When the reactant complex of the gas-phase protolysis TaH3Cp2 + CH3C(O)OH → TaH3(CH3C(O)O)Cp + CpH (spin singlet) is calculated with PBE0-D3(BJ)//ωB97X-D3(BJ) (remark: not checked against measurements), the 298 K enthalpy referenced to the isolated reactants is -39.1 kJ mol⁻¹.
When the reactant complex of the gas-phase reaction Mo(MeCp)(CO)(NO) + C6H5OH → MoH(OC6H5)(MeCp)(CO)(NO) (singlet; second reactant: a molecular model of a phenolic hydroxyl; surface modeled: an oxidised carbon mask, or a resist) is calculated with r2SCAN-D4//ωB97X-D3(BJ) (remark: not checked against measurements), the 298 K enthalpy referenced to the isolated reactants is -117.2 kJ mol⁻¹.
We ran PBE0-D3(BJ)//ωB97X-D3(BJ) on the reactant complex of the gas-phase oxidative addition Ru(CO)3 + H2S → RuH(SH)(CO)3 (singlet) (remark: not checked against measurements) and found that its 298 K enthalpy referenced to the isolated reactants is -120.4 kJ mol⁻¹.
When the reactant complex of the gas-phase abstraction Al(CH3CH(CH3)O)(CH3)2 + NH2 → Al(CH3C(CH3)O)(CH3)2 + NH3 (total electron spin 1/2) is calculated with PW6B95-D3(BJ)//ωB97X-D3(BJ) (remark: not checked against measurements), the 298 K enthalpy referenced to the isolated reactants is -124.8 kJ mol⁻¹.
When an intermediate of the gas-phase ligand exchange Rh(MeCp)(chd) + AlCl3 → Rh(chd)Cl + Al(MeCp)Cl2 (singlet, with both the old and the new bonds; chd: 1,3-cyclohexadiene) is calculated with r2SCAN-D4//ωB97X-D3(BJ) (remark: not checked against measurements), the 298 K enthalpy referenced to the isolated reactants is -43.8 kJ mol⁻¹.
We ran PW6B95-D3(BJ)//ωB97X-D3(BJ) on an intermediate of the gas-phase oxidative addition Ir(EtCp)(CO) + SiH2Cl2 → IrH(SiHCl2)(EtCp)(CO) (triplet, with both the old and the new bonds) (remark: not checked against measurements; strong spin-orbit coupling is left out) and found that its 298 K enthalpy referenced to the isolated reactants is -27.6 kJ mol⁻¹.
When the pre-reaction complex of the gas-phase ligand exchange NbHF4 + AlH3 → NbH2F3 + AlH2F (spin singlet) is calculated with PW6B95-D3(BJ)//ωB97X-D3(BJ) (remark: not checked against measurements), the 298 K enthalpy referenced to the isolated reactants is -100.3 kJ mol⁻¹.
When the product complex for the gas-phase abstraction reaction WCl5 + GeH3 → WCl4 + GeH3Cl (on the triplet surface) is calculated with PBE0-D3(BJ)//ωB97X-D3(BJ) (remark: not checked against measurements; strong spin-orbit coupling is left out), the 298 K enthalpy referenced to the isolated reactants is -181.9 kJ mol⁻¹.
We ran PBE0-D3(BJ)//ωB97X-D3(BJ) on the reactant complex of the gas-phase abstraction WO2Cl2 + GeH3 → WO2Cl + GeH3Cl (doublet) (remark: not checked against measurements; strong spin-orbit coupling is left out) and found that its 298 K enthalpy referenced to the isolated reactants is -24.6 kJ mol⁻¹.
We ran ωB97M-V//ωB97X-D3(BJ) on an intermediate of the gas-phase ligand exchange Ir(EtCp)(cod) + AlCl3 → Ir(cod)Cl + Al(EtCp)Cl2 (singlet, with both the old and the new bonds; cod: 1,5-cyclooctadiene) (remark: not checked against measurements) and found that its 298 K enthalpy referenced to the isolated reactants is -22.3 kJ mol⁻¹.
When the reactant complex of the gas-phase protolysis Cu(P(CH3)3)(acac) + N2H4 → Cu(P(CH3)3)(NH2NH) + Hacac (singlet; Hacac: acetylacetone (enol), acac: acetylacetonate) is calculated with PW6B95-D3(BJ)//ωB97X-D3(BJ) (remark: not checked against measurements), the 298 K enthalpy referenced to the isolated reactants is -40.3 kJ mol⁻¹.
When an intermediate of the gas-phase protolysis Pt(CH3)2(cod) + PH3 → Pt(CH3)(PH2)(cod) + CH4 (singlet, whose only reacting bonds are the old Pt-C and the new Pt-P; cod: 1,5-cyclooctadiene) is calculated with PW6B95-D3(BJ)//ωB97X-D3(BJ) (remark: not checked against measurements), the 298 K enthalpy referenced to the isolated reactants is 51.4 kJ mol⁻¹.
When the post-reaction complex of the ligand exchange WOF4 + SiH(CH3)3 → WH(O)F3 + SiF(CH3)3 in the gas phase (spin singlet) is calculated with ωB97M-V//ωB97X-D3(BJ) (remark: not checked against measurements), the 298 K enthalpy referenced to the isolated reactants is -73.1 kJ mol⁻¹.
When the product complex of the gas-phase silylation Ti(N(CH3)2)2Cl2 + Si2H6 → Ti(N(CH3)2)(SiH3)Cl2 + SiH3N(CH3)2 (spin singlet) is calculated with ωB97M-V//ωB97X-D3(BJ) (remark: not checked against measurements), the 298 K enthalpy referenced to the isolated reactants is 4.4 kJ mol⁻¹.
When the product complex of the gas-phase silylation YCp3 + SiH4 → Y(SiH3)Cp2 + CpH (singlet) is calculated with ωB97M-V//ωB97X-D3(BJ) (remark: not checked against measurements), the 298 K enthalpy referenced to the isolated reactants is 102.3 kJ mol⁻¹.
When the encounter complex of SnCl2 and SiF2 preceding the gas-phase insertion that yields Sn(SiClF2)Cl (spin singlet) is calculated with PW6B95-D3(BJ)//ωB97X-D3(BJ) (remark: not checked against measurements), the 298 K enthalpy referenced to the isolated reactants is -48.7 kJ mol⁻¹.
We ran r2SCAN-D4//ωB97X-D3(BJ) on the prereaction complex for gas-phase formation of Ta(CH3)Cl2I2 and CH4 from Ta(CH3)2Cl2I and HI by protonolysis (spin singlet) (remark: not checked against measurements) and found that its 298 K enthalpy referenced to the isolated reactants is -7.2 kJ mol⁻¹.
When the product complex for the gas-phase abstraction reaction Ta(CH3O)5 + NH2 → Ta(CH3O)4(HCHO) + NH3 (total electron spin 1/2) is calculated with r2SCAN-D4//ωB97X-D3(BJ) (remark: not checked against measurements), the 298 K enthalpy referenced to the isolated reactants is -132.7 kJ mol⁻¹.
When the product complex of the gas-phase ligand exchange Hf(N(CH3)2)4 + Al(CH3)3 → Hf(N(CH3)2)3(CH3) + Al(N(CH3)2)(CH3)2 (singlet) is calculated with PBE0-D3(BJ)//ωB97X-D3(BJ) (remark: not checked against measurements), the 298 K enthalpy referenced to the isolated reactants is -155.7 kJ mol⁻¹.
When the pre-reaction complex of the gas-phase ligand exchange TaH2(CH3)Cl2 + AlH3 → TaH3Cl2 + AlH2(CH3) (spin singlet) is calculated with r2SCAN-D4//ωB97X-D3(BJ) (remark: not checked against measurements), the 298 K enthalpy referenced to the isolated reactants is -148.2 kJ mol⁻¹.
We ran PBE0-D3(BJ)//ωB97X-D3(BJ) on the reactant complex of the gas-phase oxidative addition RhH(CO)3 + CH3CH2I → RhH(C2H5)I(CO)3 (singlet) (remark: not checked against measurements) and found that its 298 K enthalpy referenced to the isolated reactants is -35.7 kJ mol⁻¹.
When an intermediate of the gas-phase ligand exchange Mo((CH3)3CN)2Cl2 + AlH3 → MoH((CH3)3CN)2Cl + AlH2Cl (singlet state, old and new bonds both present) is calculated with ωB97M-V//ωB97X-D3(BJ) (remark: not checked against measurements), the 298 K enthalpy referenced to the isolated reactants is -124.3 kJ mol⁻¹.
When the post-reaction complex of the ligand exchange WH3F3 + AlH3 → WH4F2 + AlH2F in the gas phase (spin singlet) is calculated with PW6B95-D3(BJ)//ωB97X-D3(BJ) (remark: not checked against measurements), the 298 K enthalpy referenced to the isolated reactants is -260.5 kJ mol⁻¹.
We ran PBE0-D3(BJ)//ωB97X-D3(BJ) on the reactant complex of the gas-phase ligand exchange MoCp2Cl2 + AlCl3 → MoCpCl3 + AlCpCl2 (spin singlet) (remark: not checked against measurements; spin-contaminated) and found that its 298 K enthalpy referenced to the isolated reactants is -155.8 kJ mol⁻¹.